DFT results

Task: estimate the r2SCAN+rVV10 result for a surface O atom (bonded to H and Si, and to Ga of the adsorbate; donating an H bond to O; level with the adsorbate-free surface's top heavy atom) beside intact adsorbed Ga(iPr)3 on α-cristobalite SiO₂(101) surface with 4.9 single silanol groups per nm² (coverage 0.61 per nm²).
Answer: bond distance R(O–H) 0.97 Å, bond distance R(O–Si) 1.64 Å, O–Ga bond length to the adsorbate 2.19 Å and H···O hydrogen-bond length (as donor) 2.18 Å